Computed values

r2SCAN+rVV10 gives As3PTe3Y8 [#166] a ratio of absorption cross-section to particle volume for a small sphere suspended in water at wavelengths of 400 to 700 nm of 13 μm²/μm³ and a ratio of absorption cross-section to particle volume for a small sphere suspended in water at wavelengths of 700 to 1350 nm of 14 μm²/μm³.
r²SCAN predicts that FeOSSn [#129] has a total magnetic moment per atom of 0.00 μB per atom.
r²SCAN gives AgNRuSr2 [#123] an average Sr Bader charge of 1.36 e, an average Ru Bader charge of -0.31 e, an average Ag Bader charge of -0.99 e and an average N Bader charge of -1.42 e.
r²SCAN predicts that FePdTa2 [#123] has an ε″ (interband, 3 eV) of 16 and an ε″ (interband, 5 eV) of 12.